Compound, Space group, System, Method, Remark, Result
RbBrF₆(112̄0) surface, "R3̄m, rhombohedral", 11.7 Å film, DFT-HSE06, -, computed Eg (direct) 5.258 eV
NiPdLa₄, "P4/mcc, tetragonal", -, WC, doubtful: it includes the strain energy of another functional's geometry, formation energy per atom -0.30 eV atom⁻¹
GaIn₂NaI₄, "P2/m, monoclinic", "neutral I-on-Na antisite (I_Na), 32-atom cell", WC, doubtful, total spin moment ms of the cell 0.484 Bohr magnetons; maximum spin magnetic moment on a single atom 0.131 Bohr magnetons
Cu₂TeBr₆, "R3̄, rhombohedral", "sheet, 2 layers", r²SCAN+D3(BJ), -, CBM effective mass 0.44 m_0
Cu₂BaSi(100) surface, "Pmmn, orthorhombic", 12.5 Å film, vdW-DF-cx, doubtful: it includes the strain energy of another functional's geometry, surface energy γ 1.05 J/m²
BeCsF₃(001) surface, "P2₁2₁2₁, orthorhombic", 19.4 Å film, DFT-PBEsol, -, electron affinity (EA) 0.67 eV
Ag₂SiSe₃, "P2₁/c, monoclinic", -, DFT-HSE06, -, computed Eg (direct) 1.812 eV
Pd₁₃Te₃, "Fd3̄m, cubic", -, optB88-vdW, -, electronic density of states near the Fermi level (within about 0.4 eV) 0.621 states/eV per atom
Ta2Rh2In, -, "(001) film, about 8 Å thick (on the ordered crystal's own axes), with Nb for the outermost Ta", PBEsol+SOC, -, work function 4.34 eV
LiK₅Sb₂(101̄0) surface, "R3̄m, rhombohedral", 8.6 Å film, r²SCAN+D3(BJ), -, work function 2.45 eV
Ba3AlN3, P63/m, -, r²SCAN+D3(BJ)-ATM+SOC, -, atomic volume 22.7 Å³ per atom
SnAg₆Mg₈(0001) surface, "R3̄, rhombohedral", 11.2 Å film, DFT (LDA), doubtful: it includes the strain energy of another functional's geometry, surface energy γ 0.87 J/m²